Calculated properties

[rev-vdW-DF2 with spin-orbit coupling] bilayer heterojunction with a ZrS2 top layer and a polar CuInP2Se6 bottom layer, (√3×√3)R30° on (1×1), polar layer strained to fit, with ZrS2 on its Cu-bearing face and its dipole pointing toward that face (remark: not checked against measurements; rough, as the gap is nearly or fully closed): Ev(ZrS2) − Ev(polar layer) = -1.001 eV, valence-band maximum (VBM) energy of ZrS2 aligned to the vacuum beneath the polar layer = -6.693 eV, CBO (ZrS2 CBM minus polar-layer CBM) = -0.867 eV, ECB of ZrS2 on the vacuum scale (zero in the vacuum beneath the polar layer) = -5.611 eV